Simulation summary

According to r²SCAN on r²SCAN+rVV10 geometries, an unsupported 6-cation-layer HfO₂ (101) slab cleaved from the tetragonal P42/nmc phase (hkl for a 3.6 × 3.6 × 5.2 Å cell, adsorbate-free, 2 Hf → Sm substitution + 1 O vacancy per 45 Å² cell, Sm in cation layer 1 from the surface) (remark: not checked against measurements; the doped film is only metastable) has a solution energy (taking up bixbyite Sm2O3 and giving off monoclinic HfO2) of -1.049 eV per Sm and a vacuum-level step change ΔΔE_vac (doped minus undoped, dopant side minus opposite side) of -0.22 eV.